DFT results

the reaction CH3NH2* → CH3NH* + H* on Al-terminated Al3Ti(110) by r²SCAN+rVV10//rev-vdW-DF2 (remark: the same calculation in rev-vdW-DF2 missed its lab check) => forward activation barrier from the adsorbed reactant 1.31 eV, apparent activation barrier, referenced to the gas-phase reactant 0.17 eV
reaction Al(EtCp)(CH3)* → Al(CH3)* + (EtCp)* on Al-terminated RuAl(100) by optB88-vdW//rev-vdW-DF2 (remark: the same calculation in rev-vdW-DF2 missed its lab check; only an estimate, as no saddle converged) => forward activation barrier from the adsorbed reactant 0.79 eV